DFT results

In2TeSe in Cm, sheet, 2 layers; r2SCAN+D3(BJ); cleaving energy: 0.24 J/m^2
AlNb2C MAX phase; GGA-PBE; lattice parameter a: 3.117 Å; unit-cell parameter c: 13.94 Å; density: 6.365 g/cm^3; avg. NN distance r_NN: 2.359 Å; smallest interatomic separation: 2.187 Å [measured: a = 3.103, c = 13.83 Å, density = 6.34 g/cm³ (polycrystal)]
(100)-oriented monoclinic titanium tantalum niobium carbide Ti3Ta2NbC6 surface in C2/m, monoclinic, 14.0 Å slab; GGA-PBEsol (remark: doubtful: it includes the strain energy of another functional's geometry); surface energy γ: 3.81 J/m^2
rhombohedral indium monoselenide in R3m, rhombohedral; HSE06@PBE; theoretical band gap E_g: 0.89 eV [measured: band gap = 1.25 eV (γ, single crystal, 298 K, PL peak energy, exfoliated multilayer flake about 20 nm thick, photoluminescence)]
(001)-oriented tetragonal Nb-W compound NbW2 surface in I4/mmm, tetragonal, 4.8 Å slab; GGA-PBE; surface energy γ: 4.16 J/m^2
α-tungsten carbide, neutral vacancy on the carbon sublattice, in-plane strain: -3% biaxial, plane: (0001), cell size: 36 atoms, μ_C at the C-rich limit; MACE-MPA-0 (machine-learned potential); formation energy: 1.58 eV
fcc aluminum; DFT-LDA; electronic DOS in a window of about ±0.4 eV centered on the Fermi energy: 0.415 states/eV per atom
Pb3S2Se in I4/mmm, I substituting for S, 1 in 10; PET-MAD-S 1.6 (machine-learned potential); substitution energy: 0.51 eV
(11-20)-oriented trigonal Ni-Cu-In compound NiCuIn surface in P3m1, trigonal, 8.7 Å slab; DFT-LDA; work function φ: 4.70 eV
inverse Heusler Mn2CoGe in F-43m, Mo substituting for Mn (next to 4 Co and 4 Mn), 1 in 16; GGA-PBEsol (remark: doubtful); electronic DOS in a window of about ±0.4 eV centered on the Fermi energy: 0.728 states/eV per atom; spin polarization near E_F: 57.18 %; cell spin magnetic moment: 23 Bohr magnetons; largest on-site spin moment: 2.658 Bohr magnetons
strontium cadmium phosphide SrCd2P2, (0001)-oriented film, film thickness ~15 Å, plane indexed on the ordered lattice, Pb replacing the outermost Cd atoms; HSE06@PBE; theoretical minimum direct energy gap: 0.827 eV
AlN, (001) film, about 10 Å thick, with Sc for the outermost Al; r2SCAN+rVV10; IP: 2.62 eV